Q: What does r²SCAN give for F at the Cu(111)/bcc Ta(110) coincidence interface (substituting for Cu on the interface plane, one solute atom per 0.78 nm², matched at 14:10 surface cells, rotated by 10.2°, Ta strained by 3.1% and -2.7%) (remark: not checked against measurements; an idealized interface, with no sites tried inside the Ta; the solute relaxes over 1 Å off that site)?
A: The segregation energy from a substitutional site in bulk Cu (negative if bound) is -1.31 eV.

Q: What does r²SCAN give for Zr solute atom in the Σ9 (221)/[1-10] symmetric tilt GB of face-centred cubic Cu (solute replacing Cu at 3.4 Å from the GB plane, coverage of 1 atom per 0.77 nm²) (remark: this method missed its lab check)?
A: The segregation energy from a substitutional site in bulk Cu (negative if bound) is -0.27 eV.

Task: estimate the r²SCAN result for Pd at the coincidence interface of Cu(111) with Ta-terminated WC-type TaN(0001) (substituting for Cu 1.1 Å from the interface plane, one solute atom per 0.66 nm², matched at 4:3 surface cells, rotated by 30°, TaN strained by -0.6% and -0.6%) (remark: not checked against measurements; an idealized interface, with no sites tried inside the TaN).
Answer: segregation energy from a substitutional site in bulk Cu (negative if bound) 0.18 eV

Task: estimate the r²SCAN result for Mn at the coincidence interface of Cu(111) with Ti-terminated TiN(111) (one solute atom per 0.66 nm², matched at 4:3 surface cells, rotated by 30°, TiN strained by -2.4% and -2.4%) (remark: not checked against measurements; an idealized interface, with no sites tried inside the TiN).
Answer: segregation energy from a substitutional site in bulk Cu (negative if bound) (most stable site) 0.00 eV